DFT results

We ran r2SCAN+rVV10 on hexagonal NaNbTe2 (#187) and found that its calculated Kane energy EP of the lowest direct interband transition is 1.89 eV.
We ran PBE on rhombohedral HfSnN2 (#160) and found that its volume per atom is 16.0 Å3/atom.
We ran r2SCAN on orthorhombic ZrFeCo (#74) and found that its net spin moment is 0.93 μB per atom.
We ran r2SCAN+rVV10 on orthorhombic AgAuS (#57) and found that its volume per atom is 23.6 Å3/atom.
We ran r2SCAN+rVV10 on tetragonal Be2SbI (#122) and found that its density is 4.66 g/cm3, its signed distance to the hull of all other phases (positive above) is 214 meV/atom and its atomization energy per atom is 3.04 eV/atom.
When orthorhombic KAg2Sb (#63) is calculated with PBEsol, the ΔEf is -0.19 eV/atom.
We ran a calculation of effective masses (r2SCAN on HSE06's structure, without spin-orbit coupling) on CuZnGeSi2As5 (P1) and found that its smallest splitting between the lowest and next conduction bands near the conduction band minimum is 0.94 eV and its smallest energy separation to the next band among states near the valence band maximum is 0.14 eV.
We ran r2SCAN+rVV10 on monoclinic SrSbS2F (#11) and found that its ΔEf is -1.99 eV/atom.
When alpha-Sr2P2O7 is calculated with r2SCAN, the ΔEf is -3.02 eV/atom.
When tetragonal SrBeSiO4 (#82) is calculated with r2SCAN, the ΔEf is -3.18 eV/atom.
We ran PBEsol on hexagonal CeB2 (#191) and found that its phonon-limited (1/ρ)(dρ/dT) at room temperature is 0.39 % per K.
When monoclinic KC2N3 (#15) is calculated with HSE06+D3, the net spin moment is 0.00 μB per atom.
We ran r2SCAN+rVV10 on rhombohedral Ni2SbTe2 (#160) and found that its ΔEf is -0.05 eV/atom.
We ran PBEsol, quasi-harmonic to first order on Th5SiSb3 (P63/mcm) and found that its average linear thermal expansion coefficient at room temperature (PBEsol) is 8.7 10⁻⁶/K, its PBEsol mean coefficient of linear thermal expansion (CLTE) between 300 and 1000 K is 9.0 10⁻⁶/K, its average Grüneisen parameter at room temperature (PBEsol) is 1.60 and its PBEsol thermal pressure coefficient at room temperature is 2.40 MPa/K.
When trigonal Sr2GaHf2N5 (#156) is calculated with HSE06, the calculated minimum direct energy gap is 2.32 eV.
When hexagonal SrCa4 (#194) is calculated with r2SCAN+rVV10, the signed distance to the hull of all other phases (positive above) is 16 meV/atom and the electronic DOS g(EF) is 1.02 per eV per atom.